Computed values

Formula; Symmetry; System; Theory; Remark; Result
Bi₄Ag₂Mg₂Sr₃; #164; ε_biax = +1.2% in the (0001) plane; DFT-r2SCAN; -; volume 31.7 Å³/atom
Ru4CuAl5; P4/mmm; -; MACE-MPA-0 (machine-learned potential); -; "elastic constant C44 101.0 GPa; Poisson's ratio (Hill average) 0.245; longitudinal speed of sound in a polycrystal 6.481 km/s; transverse speed of sound in a polycrystal 3.765 km/s; elastic Debye temperature 521.8 K"
W₃CrV₈; #12; -; DFT-HSE06; -; density of states within about 0.4 eV of the Fermi level 0.880 states/eV per atom
Cu₃NiCo₄; #166; -; DFT-r2SCAN; -; energy of formation 0.11 eV/atom
Ga₅RhU; #123; -; DFT-r2SCAN; without LO-TO splitting; top optical phonon 251 cm-1
carbon diselenide (CSe₂); #205; under 1.5 GPa; rVV10; -; mean electron mass 1.45 m_e
ZrNiGeAs; #129; under 8 GPa; DFT-r2SCAN; -; net moment 0.09 μB/atom
SnPd₅Mg; #123; -; DFT-r2SCAN; -; energy of formation -0.47 eV/atom
Li₂HSbS₄; #1; -; DFT-HSE06; -; energy of formation -0.62 eV/atom
AuVTi₂; #123; -; DFT-r2SCAN; -; energy of formation -0.27 eV/atom
copper peroxide (CuO₂); #166; -; SevenNet-0 (machine-learned potential); doubtful: it includes the strain energy of another functional's geometry; energy relative to the Cmcm structure -7.83 meV/atom
Pb₆Sn₃Si₅; #160; -; OFR2; -; density of states within about 0.4 eV of the Fermi level 0.234 states/eV per atom